InGaZnO4 (amorphous, low density, 5.24 g/cm³), In atom (bonded to 5 O; 2.68 Å from the defect) at an O vacancy holding one H (charge -1; as H on metal; the missing O was bonded to 1 In, 1 Ga and 1 Zn; nearest metals Zn at 1.5 Å, Ga at 1.9 Å, In at 2.2 Å, Zn at 2.7 Å and In at 3.1 Å) by HSE06 on r2SCAN geometries (remark: such values missed their lab check, which had only other elements; a learned potential made the glass; metals trap two of the electrons, and in HSE06 such forms are almost never as stable as charge +1; the sign means little, as η is near 1) → ¹¹⁵In nuclear quadrupole coupling constant (C_Q) 190 MHz